YSbO₄ (P2/c) | HSE06 | calculated least direct gap: 4.43 eV